DFT results

[DD-RSH-CAM] YAG (Y3Al5O12) (space group Ia-3d), Li on Y's site: distance from the Li atom to its nearest neighbour, O (charge +1) = 1.91 Å, displacement of the Li atom from the lattice site (charge +1) = 0.89 Å, distance from the Li atom to its nearest neighbour, O (charge 0) = 1.95 Å, displacement of the Li atom from the lattice site (charge 0) = 0.84 Å, distance from the Li atom to its nearest neighbour, O (charge -1) = 1.98 Å, displacement of the Li atom from the lattice site (charge -1) = 0.70 Å